PBE predicts that Sc2GaAlN4 (Pm) has a B$_0$ of 150 GPa.